First-principles data

Crystal & System & Theory & Remark & Adsorption-induced change in the spin magnetic moment of the ferromagnetic slab [μB per molecule] \\
\hline
Co(0001) (clean surface) & ordered monolayer of the alkyne C10H18 (R-C≡CH → RCC* + ½ H2, R = octyl), surface density 5.44 molecules per nm², 2 in each cell & rev-vdW-DF2 & not checked against measurements; uncertain by about 0.2 μB & -1.6 \\